A Ga atom (bonded to 5 O at 1.89 to 2.04 Å) in InGaZnO4 with an amorphous structure (quenched sample no. 2, free of defects) was studied in HSE06 on r2SCAN geometries (remark: such values missed their lab check; a learned potential made the glass), where its nuclear quadrupole coupling constant C_Q of ⁷¹Ga equals -10.3 MHz. A Ga atom (bonded to 4 O; to 5 O without the defect; 2.27 Å from the defect) at an O vacancy (charge +2; the missing O was bonded to 2 In, 1 Ga and 1 Zn; nearest metals In at 2.0 Å, Zn at 2.2 Å, Ga at 2.3 Å, In at 2.7 Å and Zn at 3.3 Å) in a-In–Ga–Zn–O with cation ratio In:Ga:Zn = 1:3:6 was studied in LAK on r2SCAN geometries (remark: such values missed their lab check; a learned potential made the glass; includes a lasting rearrangement of the glass), where its nuclear quadrupole coupling constant C_Q of ⁷¹Ga equals 24.0 MHz. Within DFT (r2SCAN), a Ga atom (bonded to 4 O; 3.07 Å from the defect) at an O vacancy (charge +2; the missing O was bonded to 2 In and 1 Ga; nearest metals In at 2.2 Å, In at 2.4 Å, Ga at 2.8 Å, Ga at 3.1 Å and Ga at 3.4 Å) in amorphous indium gallium oxide with an atomic In:Ga ratio of 1:1 (remark: such values missed their lab check; a learned potential made the glass; includes a lasting rearrangement of the glass) is found to have a nuclear quadrupole coupling constant C_Q of ⁷¹Ga of 17.1 MHz and a η (EFG) of 0.43. A Ga atom (bonded to 4 O at 1.81 to 1.90 Å) (the lower in coupling of 2 such) in amorphous In-Ga oxide (In:Ga = 1:2) (defect-free, quenched sample 1) was studied in DFT (r2SCAN) (remark: such values missed their lab check; a learned potential made the glass; the sign means little, as η is near 1), where its nuclear quadrupole coupling constant C_Q of ⁷¹Ga equals -15.9 MHz and its η (EFG) equals 0.98. A Ga atom (bonded to 4 O at 1.80 to 2.00 Å) in amorphous In-Ga-Zn oxide (In:Ga:Zn = 1:4:1) (defect-free, quenched sample 2) was studied in HSE06 on r2SCAN geometries (remark: such values missed their lab check; a learned potential made the glass; the sign means little, as η is near 1), where its nuclear quadrupole coupling constant C_Q of ⁷¹Ga equals -26.3 MHz. Within HSE06 on r2SCAN geometries, a Ga atom (bonded to 5 O at 1.88 to 2.15 Å) in a-In–Ga–Zn–O with cation ratio In:Ga:Zn = 1:1:2 (quenched sample no. 3, free of defects) (remark: such values missed their lab check; a learned potential made the glass) is found to have a nuclear quadrupole coupling constant C_Q of ⁷¹Ga of -27.7 MHz. A Ga atom (bonded to 5 O; 3.95 Å from the defect) at an O vacancy holding one H (charge +1; as H on metal; the missing O was bonded to 3 Ga; nearest metals Ga at 1.8 Å, Ga at 1.9 Å, Ga at 2.4 Å, Ga at 3.3 Å and Ga at 3.6 Å) in Ga2O3 with an amorphous structure was studied in DFT (r2SCAN) (remark: such values missed their lab check; a learned potential made the glass; the sign means little, as η is near 1), where its nuclear quadrupole coupling constant C_Q of ⁷¹Ga equals -10.5 MHz and its η (EFG) equals 0.90. Within DFT (r2SCAN), a Ga atom (bonded to 4 O; 3.54 Å from the defect) at an O vacancy (charge 0; the missing O was bonded to 2 Ga and 2 Zn; nearest metals Ga at 1.6 Å, Ga at 1.7 Å, Zn at 2.6 Å, Zn at 2.8 Å and Zn at 3.3 Å) in amorphous gallium zinc oxide with an atomic Ga:Zn ratio of 1:2 (remark: such values missed their lab check; a learned potential made the glass; includes a lasting rearrangement of the glass) is found to have a nuclear quadrupole coupling constant C_Q of ⁷¹Ga of -23.5 MHz and a η (EFG) of 0.65.